| compound | space group | case | theory | cell volume per atom [Å³ per atom] |
|---|---|---|---|---|
| hexagonal ordered W0.25Mo0.75Te2 | P-6m2 | +2% uniaxial strain along [0001] | rev-vdW-DF2 | 25.8 |
| GaBPAs | P3m1 | -2.4% biaxial strain in the (0001) plane | PBEsol | 16.0 |